Computed values

## F4O2Rb2Te (I4/m, #87)
PBEsol results
shear modulus (Hill average): 6.13 GPa
Young's modulus (Hill average): 16.28 GPa
elastic constant C44: 5.74 GPa
transverse speed of sound in a polycrystal: 1.224 km/s
elastic Debye temperature: 154.9 K

## AuPd2V (Cmcm, #63)
SevenNet-0 (machine-learned potential) results
remark: not the ground state
shear modulus (Hill average): 42.77 GPa
Young's modulus (Hill average): 118.7 GPa
energy relative to the P4/mmm structure: -2.48 meV/atom
Poisson's ratio (Hill average): 0.387
longitudinal speed of sound in a polycrystal: 4.353 km/s
transverse speed of sound in a polycrystal: 1.867 km/s

## GdPdSn (P-62m, #189), keeping the GdPdAl lattice
MACE-MPA-0 (machine-learned potential) results
shear modulus (Hill average): 44.57 GPa
Young's modulus (Hill average): 120.2 GPa
elastic constant C11: 186.4 GPa
elastic constant C12: 96.95 GPa
elastic constant C13: 114.6 GPa
elastic constant C33: 162.2 GPa

## F6MnTi (R-3, #148)
r2SCAN results
shear modulus (Hill average): 22.22 GPa
Young's modulus (Hill average): 44.04 GPa
elastic constant C11: 38.89 GPa
elastic constant C12: -17.25 GPa
elastic constant C13: 14.72 GPa
elastic constant C33: 63.09 GPa